| Formula | Symmetry | System | Theory | Result |
|---|---|---|---|---|
| Ba₄NaO₁₂Ta₃ | Im-3m | - | PBEsol | E_f -2.98 eV atom⁻¹ |
| Al₄GaRhSc | P4/mmm | point defect In_Al, site fraction 1/16 | r2SCAN | energy of substitution 0.66 eV |